## HfSiO4 [I41/amd], Al on Si's site next to F on O's site, charge +1, spin 1/2, about C1 symmetry, nucleus: F with 1 Al at 1.73 Å and 2 Hf at 2.19 to 2.48 Å, part of the defect, 2.78 Å from the atom with the most spin
PBEsol on HSE06 geometries results
remark: in a test radical the isotropic part was over 25% off the all-electron value
isotropic ¹⁹F hyperfine coupling a: -4.51 MHz
axial ¹⁹F hyperfine coupling b (A∥ = a + 2b): 5.64 MHz

## GaN, pair made of F at an interstitial site and an Al substitutional on Ga, charge 0, spin 1/2, about Cs symmetry, nucleus: F with 1 Al at 1.72 Å, part of the defect, 2.1 Å from the atom with the most spin
DD-PBE0 on HSE06 geometries results
remark: this charge is never the stable one
isotropic ¹⁹F hyperfine coupling a: 402 MHz
axial ¹⁹F hyperfine coupling b (A∥ = a + 2b): 158 MHz
net spin on the atom (in its Voronoi cell): 0.081 electrons